Simulation summary

[HSE06] C₁₆H₁₁N₄O₃Re (P-1): computed bandgap energy = 2.67 eV
[r²SCAN] PaSiB (P-6m2): interband imaginary permittivity ε″ at 3 eV = 11, interband imaginary permittivity ε″ at 5 eV = 10
[r²SCAN] Ni₃Cu₃Zn₂ (Pmmm): mean Ni Bader volume = 11.6 Å^3, mean Cu Bader volume = 11.4 Å^3, mean Zn Bader volume = 10.9 Å^3
[r2SCAN+U shifted to the HSE06 gap] KMoO(PO4)Cl (P4/nmm): energy at which direct absorption first reaches 1 per micrometre = 2.95 eV, computed E_onset − Eg = 0.09 eV, energy at which direct absorption first reaches 10 per micrometre = 4.59 eV, direct absorption coefficient at 589 nm = 0.00 per μm, ideal PCE at 0.5 μm absorber thickness (direct transitions only) = 3.0 %
[r²SCAN] Sr₃PuRe₂N₈ (P-3m1): electric field gradient (EFG) Vzz at rhenium nuclei = -8.31 ×10²¹ V/m², EFG asymmetry (Re) = 0.01, Re NQCC (absolute value) = 390 MHz, highest Re NQR frequency = 117 MHz
[r2SCAN+rVV10] SbOSe (C2): formation enthalpy = -0.79 eV/atom
[r²SCAN] YHO (R-3m): E_hull = 16 meV atom⁻¹, cohesive energy = 5.58 eV/atom, ρ = 4.64 g/cm3
[r²SCAN] ZrNiGe (Pnma): 4d-projected electron count per Zr site in the occupied bands = 3.1, centre of gravity of the occupied Zr 4d states with respect to the Fermi energy = -2.49 eV, 3d-projected electron count per Ni site in the occupied bands = 8.9, centre of gravity of the occupied Ni 3d states with respect to the Fermi energy = -2.22 eV, 4s-projected electron count per Ge site in the occupied bands = 1.3, centre of gravity of the occupied Ge 4s states with respect to the Fermi energy = -9.52 eV
[r²SCAN] ScVPt₆ (P4/mmm) (remark: metallic, and in good metals electrons carry most of the heat): ratio of bulk to shear moduli (K/G) = 2.23, longitudinal elastic wave velocity (vl) = 4.69 km s⁻¹, vt = 2.48 km s⁻¹, Debye velocity = 2.78 km s⁻¹, ΘD = 333 K, κL,min = 0.87 W/(m K)
[r²SCAN] Ca₃Pd₃In (Cmcm): mean Ca Bader volume = 14.9 Å^3, mean Pd Bader volume = 30.4 Å^3, mean In Bader volume = 27.0 Å^3
[r²SCAN] CaAg₆Al₆ (Immm): density of states at the Fermi energy = 0.23 per eV per atom
[r2SCAN+rVV10] RbLiUTe₃ (Cmcm): electron DOS effective mass = 6.5 m_0, CB effective density of states at 300 K = 4.1e+20 cm⁻³, splitting between the lowest CB and the next like-spin CB = 0.00 eV, effective mass of a hole (m*h) = 1.9 m_0, hole density-of-states effective mass = 1.7 m_0, effective density of states in the valence band at 300 K = 5.8e+19 cm⁻³